First-principles data

B–Ta pair (neutral atoms, isolated), lowest-lying state found, measured from the free-atom dissociation limit / scalar-relativistic LDA (remark: not checked against measurements; lacks spin-orbit coupling, which matters here) / interatomic potential energy U(r) at r = 0.7 Å: 182.5 eV / interatomic potential energy U(r) at r = 0.8 Å: 106.5 eV / interatomic potential energy U(r) at r = 0.9 Å: 62.16 eV / interatomic potential energy U(r) at r = 1 Å: 36.53 eV / interatomic potential energy U(r) at r = 1.1 Å: 21.09 eV / interatomic potential energy U(r) at r = 1.2 Å: 11.58 eV
Nb–Tl pair (neutral atoms, isolated), lowest-lying state found, measured from the free-atom dissociation limit / scalar-relativistic LDA (remark: not checked against measurements; lacks spin-orbit coupling, which matters here) / interatomic potential energy U(r) at r = 1.1 Å: 178.3 eV / interatomic potential energy U(r) at r = 1.2 Å: 117.1 eV / interatomic potential energy U(r) at r = 1.3 Å: 78.01 eV / interatomic potential energy U(r) at r = 1.4 Å: 51.94 eV / interatomic potential energy U(r) at r = 1.5 Å: 34.46 eV / interatomic potential energy U(r) at r = 1.6 Å: 22.63 eV
an isolated pair of neutral Na and Tl atoms, lowest electronic state found, relative to the separate atoms / scalar-relativistic PBE0 (remark: not checked against measurements; lacks spin-orbit coupling, which matters here) / interatomic potential energy U(r) at r = 0.9 Å: 181.1 eV / interatomic potential energy U(r) at r = 1 Å: 118.1 eV / interatomic potential energy U(r) at r = 1.1 Å: 76.51 eV / interatomic potential energy U(r) at r = 1.2 Å: 50.05 eV / interatomic potential energy U(r) at r = 1.3 Å: 33.24 eV / interatomic potential energy U(r) at r = 1.4 Å: 22.45 eV
Pd–Cs pair (neutral atoms, isolated), lowest-lying state found, measured from the free-atom dissociation limit / scalar-relativistic PBE0 (remark: not checked against measurements) / interatomic potential energy U(r) at r = 1.4 Å: 44.17 eV / interatomic potential energy U(r) at r = 1.5 Å: 27.73 eV / interatomic potential energy U(r) at r = 1.6 Å: 17.04 eV / interatomic potential energy U(r) at r = 1.8 Å: 5.576 eV / interatomic potential energy U(r) at r = 2 Å: 0.902 eV / interatomic potential energy U(r) at r = 2.2 Å: -0.837 eV
an isolated pair of neutral Ge and Tc atoms, lowest electronic state found, relative to the separate atoms / scalar-relativistic MP2 (remark: not checked against measurements) / interatomic potential energy U(r) at r = 0.45 Å: 2907.6 eV / interatomic potential energy U(r) at r = 0.5 Å: 2125.0 eV / interatomic potential energy U(r) at r = 0.6 Å: 1111.5 eV / interatomic potential energy U(r) at r = 0.7 Å: 625.3 eV / interatomic potential energy U(r) at r = 0.8 Å: 376.1 eV / interatomic potential energy U(r) at r = 0.9 Å: 235.3 eV
H–As pair (neutral atoms, isolated), lowest-lying state found, measured from the free-atom dissociation limit / scalar-relativistic CCSD(T) (remark: not checked against measurements) / interatomic potential energy U(r) at r = 1.2 Å: -1.277 eV / interatomic potential energy U(r) at r = 1.3 Å: -2.210 eV
S–Sn pair (neutral atoms, isolated), lowest-lying state found, measured from the free-atom dissociation limit / scalar-relativistic ωB97M-V (remark: not checked against measurements) / interatomic potential energy U(r) at r = 0.25 Å: 8462.9 eV / interatomic potential energy U(r) at r = 0.3 Å: 5650.2 eV / interatomic potential energy U(r) at r = 0.35 Å: 3889.0 eV / interatomic potential energy U(r) at r = 0.4 Å: 2728.5 eV / interatomic potential energy U(r) at r = 0.45 Å: 1972.7 eV / interatomic potential energy U(r) at r = 0.5 Å: 1466.3 eV
Zr–Hg pair (neutral atoms, isolated), lowest-lying state found, measured from the free-atom dissociation limit / scalar-relativistic r²SCAN (remark: not checked against measurements) / interatomic potential energy U(r) at r = 0.8 Å: 707.1 eV / interatomic potential energy U(r) at r = 0.9 Å: 430.5 eV / interatomic potential energy U(r) at r = 1 Å: 268.7 eV
Mn–Os pair (neutral atoms, isolated), lowest-lying state found, measured from the free-atom dissociation limit / scalar-relativistic MP2 (remark: not checked against measurements; lacks spin-orbit coupling, which matters here; less sure, as one determinant describes the pair poorly; far from CCSD(T), as second order isn't enough) / interatomic potential energy U(r) at r = 1.5 Å: 4.832 eV
He–Rh pair (neutral atoms, isolated), lowest-lying state found, measured from the free-atom dissociation limit / scalar-relativistic r²SCAN (remark: not checked against measurements) / interatomic potential energy U(r) at r = 1.3 Å: 3.013 eV / interatomic potential energy U(r) at r = 1.4 Å: 1.809 eV / interatomic potential energy U(r) at r = 1.5 Å: 1.140 eV / interatomic potential energy U(r) at r = 1.6 Å: 0.784 eV / interatomic potential energy U(r) at r = 1.8 Å: 0.515 eV / interatomic potential energy U(r) at r = 2 Å: 0.307 eV
Ar–Mn pair (neutral atoms, isolated), lowest-lying state found, measured from the free-atom dissociation limit / scalar-relativistic PBE0 (remark: not checked against measurements) / interatomic potential energy U(r) at r = 3 Å: 0.197 eV / interatomic potential energy U(r) at r = 3.25 Å: 0.101 eV / interatomic potential energy U(r) at r = 3.5 Å: 0.047 eV
an isolated pair of neutral Sn and Te atoms, lowest electronic state found, relative to the separate atoms / scalar-relativistic CCSD(T) (remark: not checked against measurements) / interatomic potential energy U(r) at r = 1.5 Å: 34.80 eV / interatomic potential energy U(r) at r = 1.6 Å: 22.28 eV / interatomic potential energy U(r) at r = 1.8 Å: 7.574 eV / interatomic potential energy U(r) at r = 2 Å: 0.513 eV / interatomic potential energy U(r) at r = 2.2 Å: -2.652 eV / interatomic potential energy U(r) at r = 2.4 Å: -3.798 eV